## Co4Ga3Ge in P4/mmm
r²SCAN results
remark: without LO-TO splitting
highest Γ-point phonon frequency: 252 cm^-1

## Zn4SSeTe2 in Cm
GGA-PBEsol results
remark: without LO-TO splitting
highest Γ-point phonon frequency: 299 cm^-1

## TaAuAl in P63/mmc
LDA results
remark: without LO-TO splitting
highest Γ-point phonon frequency: 344 cm^-1

## Cu2ZnSiSe2Te2 in Fmm2, -1% uniaxial strain along [001]
r²SCAN results
remark: without LO-TO splitting
highest Γ-point phonon frequency: 371 cm^-1

## Cs2MoF5 in P4/mmm
HSE results
remark: not the ground state; without LO-TO splitting
highest Γ-point phonon frequency: 507 cm^-1

## Ba2VS2Se2 in I4/mmm
GGA-PBEsol results
remark: without LO-TO splitting
highest Γ-point phonon frequency: 299 cm^-1

## RbBa2TaO5 in Immm, under biaxial strain of -0.8% in the (010) plane
r2SCAN+D3(BJ) results
remark: without LO-TO splitting
highest Γ-point phonon frequency: 693 cm^-1

## Ga3AlPAs3 in Pmm2
r²SCAN results
remark: without LO-TO splitting
highest Γ-point phonon frequency: 418 cm^-1

## strontium tin oxide in Cmcm
GGA-PBEsol results
remark: without LO-TO splitting
highest Γ-point phonon frequency: 654 cm^-1

## KRhSe2 in R3m
PET-OMAD-S (machine-learned potential) results
remark: without LO-TO splitting
highest Γ-point phonon frequency: 233 cm^-1

## PbTiF6 in Fm-3m
vdW-DF-cx results
remark: without LO-TO splitting
highest Γ-point phonon frequency: 624 cm^-1

## CdBe7S5Se3 in P3m1, +1% biaxial strain in the (0001) plane
r²SCAN results
remark: without LO-TO splitting
highest Γ-point phonon frequency: 633 cm^-1

## MgScInZn in Pmmm
HSE results
remark: without LO-TO splitting
highest Γ-point phonon frequency: 267 cm^-1

## SrCdBiF in P4/nmm, under uniaxial strain of -2% in the [110] direction
GGA-PBEsol results
remark: without LO-TO splitting
highest Γ-point phonon frequency: 227 cm^-1

## InGa2AlAs4 in I-42m
SevenNet-0 (machine-learned potential) results
remark: without LO-TO splitting
highest Γ-point phonon frequency: 300 cm^-1

## SbSeO in I4/mmm
MACE-MPA-0 (machine-learned potential) results
remark: without LO-TO splitting
highest Γ-point phonon frequency: 340 cm^-1